Computed values

Within LDA, the Cu_{i} (q = 0) defect in lonsdaleite Ge (48-atom host supercell, chemical potentials taken from the elemental phases) (remark: doubtful: it includes the strain energy of another functional's geometry) is found to have an energy of formation of 1.7 eV.

Within r²SCAN+D3(BJ)-ATM, the V_{Ru} (q = 0) defect (site 7 of 8) in orthorhombic Ru-Rh compound Ru11Rh (#38) (36-atom host supercell, Ru-rich regime) (remark: doubtful: it includes the strain energy of another functional's geometry) is found to have an energy of formation of 2.9 eV.

Within MACE-MPA-0 (machine-learned potential), the V_{Si} (q = 0) defect (site 5 of 5) in trigonal SnSi5C6 (#156) (36-atom host supercell, chemical potentials taken from the elemental phases) is found to have an energy of formation of 5.8 eV.

Within SevenNet-l3i5 (machine-learned potential), the In_{As} (q = 0) defect (site 1 of 4) in monoclinic In5As4Sb (#8) (30-atom host supercell, chemical potentials taken from the elemental phases) is found to have an energy of formation of 1.4 eV.

Within r2SCAN, the V_{Nb} (q = 0) defect in monoclinic Ta-Nb-W compound TaNbW2 (#10) (32-atom host supercell, chemical potentials taken from the elemental phases) is found to have an energy of formation of 3.8 eV.

The Te_{W} (q = 0) defect (next to 6 S) in hexagonal WSTe (#187) (24-atom host supercell, chemical potentials taken from the elemental phases) was studied in LDA (remark: doubtful: it includes the strain energy of another functional's geometry), where its energy of formation equals 4.4 eV.

Within rSCAN, a neutral O interstitial in alpha-AgGaO2 (R-3m) (28-atom cell, from the pure elements) (remark: doubtful: it includes the strain energy of another functional's geometry) is found to have an energy of formation of 2.2 eV.

A neutral P vacancy in zinc-blende InP (F-43m) (32-atom cell, P-rich) was studied in PBE+D3(BJ) (remark: doubtful: it includes the strain energy of another functional's geometry), where its energy of formation equals 2.5 eV.

Within WC, the V_{O} (q = 0) defect in ferroelectric LiTaO3 (#161) (40-atom host supercell, chemical potentials taken from the elemental phases) (remark: doubtful: it includes the strain energy of another functional's geometry) is found to have an energy of formation of 6.9 eV.

Within SevenNet-l3i5 (machine-learned potential), the P_{i} (q = 0) defect in rhombohedral gallium phosphide GaP (#166) (28-atom host supercell, Ga-rich regime) is found to have an energy of formation of 2.3 eV.

Within PBEsol, the V_{S} (q = 0) defect in cubic Zn4SeS3 (#215) (32-atom host supercell, chemical potentials taken from the elemental phases) is found to have an energy of formation of 3.8 eV.

The V_{Ti} (q = 0) defect (site 1 of 2) in rhombohedral zirconium titanium nitride Zr2Ti3N5 (#166) (40-atom host supercell, chemical potentials taken from the elemental phases) was studied in PET-OMat-S (machine-learned potential), where its energy of formation equals 3.4 eV.

The V_{Ag} (q = 0) defect (site 4 of 4) in orthorhombic Ag-In-Sn compound Ag6InSn (#25) (32-atom host supercell, chemical potentials taken from the elemental phases) was studied in PBE, where its energy of formation equals 0.6 eV.

A neutral O vacancy (site 3 of 5) in K2TaNbO6 (Amm2) (30-atom cell, from the pure elements) was studied in WC (remark: doubtful: it includes the strain energy of another functional's geometry), where its energy of formation equals 6.0 eV.

The Se_{Sn} (q = 0) defect (next to 2 S and 4 Se) in monoclinic TiSn3S4Se4 (#12) (24-atom host supercell, chemical potentials taken from the elemental phases) was studied in PBEsol, where its energy of formation equals 1.4 eV.

The V_{Si} (q = 0) defect in hexagonal WSiC2 (#186) (32-atom host supercell, chemical potentials taken from the elemental phases) was studied in MACE-MPA-0 (machine-learned potential), where its energy of formation equals 4.9 eV.

The V_{Sb} (q = 0) defect in CoSb3 skutterudite (32-atom host supercell, Sb-rich regime) was studied in PBEsol (remark: doubtful: it includes the strain energy of another functional's geometry), where its energy of formation equals 3.5 eV.

The V_{P} (q = 0) defect in tetragonal tungsten phosphide WP (#109) (36-atom host supercell, W-rich regime) was studied in PET-MAD-S 1.6 (machine-learned potential), where its energy of formation equals 1.5 eV.

The Sn_{Ge} (q = 0) defect (site 1 of 7) in orthorhombic tin germanide SnGe7 (#25) (32-atom host supercell, Sn-rich regime) was studied in MACE-MPA-0 (machine-learned potential), where its energy of formation equals 0.2 eV.

The V_{H} (q = 0) defect in fluorite-type NbH2 (#225) (48-atom host supercell, Nb-rich regime) was studied in SevenNet-0 (machine-learned potential), where its energy of formation equals -0.3 eV.

Within MACE-MPA-0 (machine-learned potential), the C_{i} (q = 0) defect in orthorhombic tungsten molybdenum nitride WMo3N2 (#25) (24-atom host supercell, chemical potentials taken from the elemental phases) is found to have an energy of formation of 0.2 eV.

The C_{i} (q = 0) defect in hexagonal tungsten molybdenum nitride W2MoN3 (#187) (24-atom host supercell, chemical potentials taken from the elemental phases) was studied in MS2 (remark: doubtful: it includes the strain energy of another functional's geometry), where its energy of formation equals 4.1 eV.

The V_{Se} (q = 0) defect in trigonal HfZrSe2Te2 (#164) (24-atom host supercell, chemical potentials taken from the elemental phases) was studied in r²SCAN+D3(BJ), where its energy of formation equals 4.2 eV.

Within PBE, the As_{Al} (q = 0) defect (site 3 of 6) in monoclinic gallium aluminum arsenide GaAl6As7 (#8) (42-atom host supercell, chemical potentials taken from the elemental phases) is found to have an energy of formation of 2.2 eV.